crystal	symmetry	case	method	surface energy σ [J m-2]
HfZr2N3	P-3m1	(10-10) facet, 11.1 Å film	DFT (PBEsol)	2.79